Experiment gives ZnSeO3 (β) a density of 4.71 g/cm³. r2SCAN gives ZnSeO3 (space group Pnma) a ρ of 5.57 g cm⁻³, a decomposition energy (negative if stable) of 44 meV/atom and an E_coh per atom of 3.65 eV/atom.
r2SCAN gives monoclinic Ti5CaSr2Ba2O15 (space group Pm) a ρ of 5.23 g cm⁻³, a decomposition energy (negative if stable) of 17 meV/atom and an E_coh per atom of 6.45 eV/atom.
When Sr3SnO (Pm-3m) is measured, the density is 4.78 g/cm³ (perovskite type). r2SCAN predicts that antiperovskite Sr3SnO (space group Pm-3m) has a ρ of 4.84 g cm⁻³, a decomposition energy (negative if stable) of -55 meV/atom, an E_coh per atom of 3.98 eV/atom and a total density of states (TDOS) at E_F of 0.00 per eV per atom.
r2SCAN predicts that Zr4SiC3 (space group P63/mmc) has a ρ of 6.06 g cm⁻³, a decomposition energy (negative if stable) of 54 meV/atom, an E_coh per atom of 7.23 eV/atom and a total density of states (TDOS) at E_F of 0.24 per eV per atom.
r2SCAN gives rhombohedral Al2CoFe4 (space group R-3m) a ρ of 6.66 g cm⁻³, a decomposition energy (negative if stable) of 54 meV/atom, an E_coh per atom of 4.58 eV/atom and a total density of states (TDOS) at E_F of 0.53 per eV per atom.
r2SCAN gives orthorhombic Au3Pd5 (space group C222) a ρ of 14.68 g cm⁻³, a decomposition energy (negative if stable) of 6 meV/atom, an E_coh per atom of 3.92 eV/atom and a total density of states (TDOS) at E_F of 1.04 per eV per atom.
r2SCAN+U predicts that åkermanite-type CoBa2Ge2O7 has a ρ of 5.00 g cm⁻³ and a decomposition energy (negative if stable) of -21 meV/atom.
r2SCAN gives orthorhombic MoRbSbO6 (space group Ima2) a ρ of 4.81 g cm⁻³, a decomposition energy (negative if stable) of -22 meV/atom and an E_coh per atom of 4.83 eV/atom.